First-principles data

1. Na₂FeC₅N₆H₄O₃ (space group Pnnm): PBEsol electron effective mass 9.14 m0
2. Cu2GaAlO4 (space group P-3m1): LDA+U electron effective mass 0.50 m0
3. CBr₄ phase II, pressurized to 2 GPa: LDA electron effective mass 1.91 m0
4. Al₇N₂P₅ (space group I4̄m2): PBEsol electron effective mass 0.24 m0
5. perovskite MgGeO₃: r2SCAN electron effective mass 0.40 m0
6. B-Ta₂O₅, -1.5% strain applied along the [100] axis: HSE06 electron effective mass 1.54 m0
7. ordered MgZr₀.₅Hf₀.₅N₂ (space group P2/m): r2SCAN (remark: doubtful) electron effective mass 0.37 m0
8. bismuth niobium oxide (BiNbO₄) (space group I4₁/a), in the unit cell of BiVO₄: HSE06 electron effective mass 0.93 m0
9. Ca3Cu2Hg2P4 (space group P-3m1): BEEF-vdW (remark: doubtful: the gap is so narrow that the bands may be inverted) electron effective mass 0.09 m0
10. AlGa₄NP₄ (space group R3m): MS1 electron effective mass 0.18 m0
11. ordered Hg₀.₄Zn₀.₆S₀.₈Se₀.₂ (space group I4̄m2): PBEsol electron effective mass 0.07 m0
12. InSbSSe₂ (space group P3m1), +0.5% strain applied along the [112̄0] axis: HSE06+D3(BJ) electron effective mass 0.17 m0